Simulation summary

wurtzite gallium(III) nitride (No. 186), point defect Mn_Ga, neutral defect with 4 unpaired electrons, concentration 1 × 10²⁰ cm⁻³ by PBEsol (partly with r2SCAN force constants) + T-matrix and Boltzmann transport (remark: the same calculation in r2SCAN missed its lab check; leaves out scattering by the defect's spin or reorientation; from a small supercell, whose images affect the defect strongly; sensitive to a small gap between the defect's levels) → average phonon-defect scattering rate at 1 THz due to the mass difference only 0.0022 ns⁻¹, average phonon-defect scattering rate at 1.5 THz due to the mass difference only 0.011 ns⁻¹, average phonon-defect scattering rate at 2 THz due to the mass difference only 0.037 ns⁻¹, average phonon-defect scattering rate at 3 THz due to the mass difference only 0.22 ns⁻¹, average phonon-defect scattering rate at 4 THz due to the mass difference only 1.2 ns⁻¹, average phonon-defect scattering rate at 6 THz due to the mass difference only 7.1 ns⁻¹
clean Si(001) 2×1, reaction C2H2(g) → C2H2* (addition to dangling bonds; one C atom bonds to each site) at neighbouring atoms of two dimers in one row (bare Si and bare Si), 2.36 nm² supercell by RPBE//r2SCAN+rVV10 (remark: r2SCAN+rVV10 missed its lab check on barriers; a barrierless path may exist; a higher saddle may lie on the way; a state with two lone dangling bonds may have a lower, spin-polarized form; other bonds change too; the saddle may be that of another motion) → E_act, measured from the start of the reaction coordinate 0.49 eV, energy of the transition state above the separated reactants -0.12 eV, reverse barrier 1.96 eV
the gas-phase ion-pair formation e⁻ + SiCl2I2 → SiClI2⁺ + Cl⁻ + e⁻ by B2GP-PLYP-D3(BJ)//ωB97X-D3(BJ) (remark: not checked against measurements) → 0 K thermochemical threshold energy 8.17 eV
interstitial F in amorphous Ga-Zn oxide (Ga:Zn = 2:1), at a site where it rests at charge -1 as a fluoride ion, with F bonded to Ga at 1.98 Å, Ga at 2.04 Å, Fermi level at the conduction band minimum, against ½F2 by r²SCAN (remark: a learned potential made the glass; not checked against measurements; one site in one model) → E^f (q = -1) -3.29 eV
subsurface H_i in Al3Ta(110) (Al termination), H areal density 1.4 nm⁻², energetically preferred site between 2.15 and 4.3 Å deep by r2SCAN+rVV10 on rescaled rev-vdW-DF2 geometries (remark: the same calculation in rev-vdW-DF2 missed its lab check on pure metals) → ΔE_abs for ½ H2(g) → H(abs) (exothermic negative) 0.48 eV, energy referenced to hydrogen adsorbed on the surface 0.47 eV
anatase TiO2 with 1 Hf for Ti in 8 formula units, (101) film at +2% biaxial strain, space group P1, the ideal anatase cell's axes by LDA (remark: the same calculation in PBEsol on the r2SCAN+rVV10 structure missed its lab check) → electronic dielectric constant along a 6.66, bb component of the electronic dielectric tensor 6.35, optical dielectric constant along the c axis 5.92
Mo(110) surface with a 1/2 ML (2×1) oxygen overlayer in threefold sites, surface Mo atom (bonded to O and 10 Mo, and to Cl of the adsorbate; 1.1 Å below the adsorbate-free surface's top heavy atom; one of 4 alike) beside reacted Cl2 (split into 2 × Cl (on Mo)), at a coverage of 0.89/nm² by RPBE ΔSCF on r2SCAN+rVV10 geometries (remark: other products may be lower) → Mo 3d5/2 core-electron binding energy (CEBE) from E_F on a scale anchored to one measured line 228.04 eV, molybdenum 3d5/2 core-electron binding energy shift (ΔCEBE) from the same level in the substrate 0.14 eV
reactant complex of the gas-phase ligand exchange Nb((CH3)3CN)(N(CH3)2)3 + AlH3 → NbH((CH3)3CN)(N(CH3)2)2 + AlH2(N(CH3)2), S = 0 by ωB97X-D3(BJ) → length of the Nb–N bond that is cleaved in the reaction 1.96 Å, Nb-N Mayer bond order (bond broken by the reaction) 1.03, length of the Al–H bond that is cleaved in the reaction 1.67 Å, Al-H Mayer bond order (bond broken by the reaction) 0.62, Nb–H distance (bond formed in the reaction) 2.11 Å, Mayer bond order of the Nb–H bond formed in the reaction 0.32
interstitial fluorine impurity in an asymmetric Σ75 coincidence boundary of fcc copper, (3 -4 0)/(2 -11 10), 52.2°, stability rank 9 (of 62 sites, from the most stable down) by ML interatomic potential, 1.04 solute atoms per nm² of area by PBEsol (remark: not checked against measurements) → segregation energy E_seg, referenced to the lowest-energy site in bulk Cu (negative means segregation is favorable) -0.96 eV
α-cristobalite SiO2(101) surface with a single-silanol density of 4.9 nm⁻², reaction O-Hf(NEtMe)3* + N2H4 → O-Hf(NEtMe)2(NHNH2)* + HNEtMe (co-reactant's ligand exchange; following O-H* + Hf(NEtMe)4 → O-Hf(NEtMe)3* + HNEtMe; the grafted Hf is bonded to one O and one OH of the surface), 1.63 nm² supercell by r2SCAN+rVV10 → q_Bader of the reacting Hf atom at the TS 2.56 e, q_Bader of the reacting H atom at the TS 0.48 e
a-InGaZnO (In:Ga:Zn = 4:2:3), O atom (bonded to 2 In and 1 Ga; 3.70 Å from the defect) at an O vacancy holding one H (charge +1; as H on metal; the missing O was bonded to 2 In and 2 Zn; nearest metals In at 2.0 Å, Zn at 2.2 Å, In at 2.3 Å, Zn at 2.6 Å and In at 3.4 Å) by LAK on r2SCAN geometries (remark: such values missed their lab check; a learned potential made the glass) → ¹⁷O C_Q -3.51 MHz
pre-reactive complex for C6H5NH2 + cyclo-(OSiH2OSiH2) → C6H5NHSiH2OSiH2OH (gas phase), singlet; second reactant: a molecular model of a siloxane ring of two Si; surface modeled: silica by ωB97X-D3(BJ) → molar entropy at 298 K and 1 bar referenced to the isolated reactants -163.2 J/(mol K), Hirshfeld charge of the first reactant fragment 0.27 e
4H-SiC(11-20) surface with all other sites capped by H, gain peak (mostly the Si-H stretch of SiH3 bonded to C; the lower in wavenumber of 2 such) in the infrared difference spectrum (after less before, reacting groups only, field normal to the surface, 20 cm-1 line width) of the step SiH4(g) → SiH3* + H* (at two bonded surface atoms (bare Si and bare C)), 1.1 nm² surface cell by r2SCAN+rVV10 (remark: not checked against measurements; the product may have lower forms) → IR intensity gain per cell, expressed as a single line of equal peak height 30 km/mol
interstitial O2 in amorphous InGaZnO_x (In:Ga:Zn = 3:2:1) by DD-PBE0 (remark: a learned potential made the glass; not checked against measurements, and a related check on crystals missed) → SD of ε(0/-2) over sites next to voids 0.25 eV, SD of ε(0/-1) over sites next to voids 0.40 eV, SD of ε(-1/-2) over sites next to voids 0.23 eV
gas-phase formation of Rh(CH3)F5 and Al(CH3)2F from RhF6 and Al(CH3)3 via ligand exchange by r2SCAN-D4//ωB97X-D3(BJ) (remark: not checked against measurements; one step's saddle wasn't found in DFT) → transition-state enthalpy at 298 K (relative to the separated reactants, quartet path, step 2 of 2) -288.3 kJ/mol
polar orthorhombic (Pca21) Hf0.75Zr0.25O2 with La on 12.5% of the cation sites and compensating vacancies on 3.12% of the O sites, stress-free, one quasi-random Hf21Zr7La4O62 cell by LDA (remark: not checked against measurements) → a lattice parameter 5.223 Å, b-axis lattice parameter 5.058 Å, unit-cell edge c 5.101 Å